Calculated properties

We ran MVS on the point defect Ga<sub>Si</sub> in Pt<sub>3</sub>Pd<sub>3</sub>Ge<sub>2</sub>Si (P-6) (16.7% Ga doping) and found that its density of states within about 0.4 eV of the Fermi level is 0.219 states/eV per atom.
When Ti<sub>2</sub>TaBi intermetallic (P4/mmm) is calculated with SCAN+rVV10, the calculated band gap is 0.00 eV.